bulk HfF4 (C2/c), etch reaction HfF4(s) + 4 HBr(g) → HfBr4(g) + 4 HF(g)
functional: RPBE//r²SCAN+rVV10
remark: only r2SCAN+rVV10 has a lab check's verdict
overall reaction energy per removed atom: 1.42 eV

(110) ZnF₂ surface, reaction Zn* + F* + SiH4(g) → ZnH* + SiH3F(g) at a top Zn atom (originally bonded to 5 F), periodic surface cell, 1.65 nm² in area
functional: ωB97M-V//r²SCAN+rVV10
remark: not checked against measurements; a state may be metastable
energy of reaction for ligand uptake: 0.23 eV

Ti(OMe)4 adsorbed on Si(100)-(2×1), with one OH and one H on each dimer, and every OH on the same side of the row, coverage 0.85 per nm², intact
functional: r²SCAN+rVV10
remark: at best metastable, as a reacted form is lower in r2SCAN+rVV10
deformation energy of the substrate: 0.12 eV
adsorbate contribution to the deformation energy: 0.39 eV
adsorbate-slab interaction energy, excluding deformation energies: -1.57 eV
nonlocal vdW term of the adsorption energy: -0.45 eV

Mo-terminated A15 Mo3Si(110) with a flat, clean surface, cut with its top layer 0.86 Å above the next (Mo) layer, termination variant 1, primitive surface cell
functional: r²SCAN + Boltzmann transport
remark: this method missed its lab check on pure metals
1 - p (0 for a specular surface): 0.333
surface-scattering contribution to the resistivity–thickness product per surface, thick-film limit, averaged over current directions: 5.70 μΩ cm nm
surface-scattering contribution to the resistivity–thickness product per surface, thick-film limit, current along [001]: 2.62 μΩ cm nm
surface-scattering contribution to the resistivity–thickness product per surface, thick-film limit, current along [11̄0]: 8.78 μΩ cm nm
pre-relaxation diffuseness 1 - p of electron scattering (0 if perfectly specular): 0.373
surface-scattering contribution to the resistivity–thickness product per surface, thick-film limit, for fully diffuse scattering (p = 0): 17.12 μΩ cm nm